First-principles data

monoclinic Pt7Co3 (No. 12)
functional: r2SCAN
density: 17.98 g/cm³
energy above competing phases: 24 meV/atom
cohesive energy: 5.52 eV/atom
states at Fermi level: 0.84 per eV per atom

monoclinic Bi5Ga3 (No. 12)
functional: r2SCAN+rVV10
density: 8.94 g/cm³
energy above competing phases: 25 meV/atom
cohesive energy: 2.70 eV/atom
states at Fermi level: 0.23 per eV per atom